Simulation summary

Compound; Space group; Case; Functional; Remark; Result
K2NiF4-type Sr2SnO4; I4/mmm; -; GGA-PBE; -; m_h* (harmonic average over directions) 1.404 m_0
Zn2SiO4; I-42d; +3.6% uniaxial strain along [001], other dimensions held; GGA-PBEsol; -; "m_h* (harmonic average over directions) 3.464 m_0; strain energy 7.626 meV per atom; uniaxial stress σ (positive in tension) 6.318 GPa"
SnBrI; -; sheet, on the lattice of PbBrI; PW91; doubtful; m_h* (harmonic average over directions) 1.950 m_0
ordered Ba0.5Ca0.5Cu2O2; I-4m2; -; MS2; -; m_h* (harmonic average over directions) 2.671 m_0
BaMg2S3; Cmcm; -; GGA-PBEsol; doubtful; m_h* (harmonic average over directions) 1.642 m_0
Al2SiO5; Pnma; on the lattice of Ga2SiO5; GGA-PBE; -; m_h* (harmonic average over directions) 2.689 m_0
ordered BaZr0.5Ti0.5O3; Amm2; -; LDA; doubtful; m_h* (harmonic average over directions) 1.183 m_0
ordered Mo0.75W0.25Se2; Imm2; +3.6% biaxial strain in the (010) plane, other dimensions held; GFN1-xTB (tight binding); -; "m_h* (harmonic average over directions) 0.935 m_0; strain energy 24.97 meV per atom; mean biaxial stress (tension positive) 5.300 GPa"
ordered W0.75Mo0.25O3; I4mm; +1.5% biaxial strain in the (100) plane; GGA-PBE; doubtful: the gap is so narrow that the bands may be inverted; m_h* (harmonic average over directions) 1.868 m_0
ordered ZnSe0.4Te0.6; I-4m2; -; AM05+U; -; m_h* (harmonic average over directions) 0.246 m_0
ordered CuIn0.5Al0.5Te2; I-4; +2.4% uniaxial strain along [110], other dimensions held; GGA-PBEsol; -; "m_h* (harmonic average over directions) 0.133 m_0; strain energy 4.205 meV per atom; uniaxial stress σ (positive in tension) 2.073 GPa"
GaVC2; P3m1; -; GGA-PBE; -; m_h* (harmonic average over directions) 0.768 m_0
AlB3N4; Imm2; at 4 GPa; PBE+D4; doubtful; m_h* (harmonic average over directions) 1.108 m_0
K2AuYCl6; Fm-3m; -; GGA-PBEsol; -; m_h* (harmonic average over directions) 0.744 m_0
Au2ZnSiS4; I-42m; -; GGA-PBEsol; doubtful: the gap is so narrow that the bands may be inverted; m_h* (harmonic average over directions) 0.168 m_0
La2Ti2O7; Cmc2_1; +3% biaxial strain in the (001) plane, other dimensions held; GGA-PBEsol; doubtful; m_h* (harmonic average over directions) 3.537 m_0
ordered Cd0.4Mg0.4Zn0.2Te; R3m; -; LDA; -; m_h* (harmonic average over directions) 0.228 m_0
ScSbSe2Te; R3m; +0.75% uniaxial strain along [1-100]; r2SCAN+rVV10; -; "m_h* (harmonic average over directions) 0.287 m_0; strain energy 0.317 meV per atom; uniaxial stress σ (positive in tension) 0.521 GPa"
rock-salt AgCl; Fm-3m; at 1 GPa; GGA-PBE; -; m_h* (harmonic average over directions) 0.679 m_0
SnZnO2; P4mm; -; PBE+D3; doubtful; m_h* (harmonic average over directions) 0.904 m_0
ordered AlP0.5As0.5; Cm; on the lattice of Ga2PAs; GGA-PBE; -; m_h* (harmonic average over directions) 0.326 m_0
PtS2; -; 2D form; PBE+SOC; doubtful; m_h* (harmonic average over directions) 1.004 m_0
Ga6P4AsSb; Cm; -; revPBE; doubtful: the gap is so narrow that the bands may be inverted; m_h* (harmonic average over directions) 0.133 m_0
CO2; C2/c; -; PBEsol+D3; -; m_h* (harmonic average over directions) 1.957 m_0
LiLaHfTiO6; F-43m; -; GGA-PBEsol; doubtful; m_h* (harmonic average over directions) 1.404 m_0
NaSbF6; Fm-3m; -; rev-vdW-DF2; doubtful; m_h* (harmonic average over directions) 4.914 m_0
ordered Hf0.5Zr0.5GeO4; I-4m2; -; GGA-PBE; -; m_h* (harmonic average over directions) 2.401 m_0
ordered Ge0.4Si0.6; R-3m; -; GGA-PBE; doubtful: the gap is so narrow that the bands may be inverted; m_h* (harmonic average over directions) 0.129 m_0
Tl2ZnBr4; P2_1; -; LDA; -; m_h* (harmonic average over directions) 0.969 m_0
rock-salt MgS; Fm-3m; +1% biaxial strain in the (001) plane; WC; -; m_h* (harmonic average over directions) 0.487 m_0
Ge3SSeTe; P3m1; -; LDA; doubtful: the gap is so narrow that the bands may be inverted; m_h* (harmonic average over directions) 0.137 m_0
NaP2SbSe6; C2; -; r2SCAN+D3(BJ); -; m_h* (harmonic average over directions) 1.050 m_0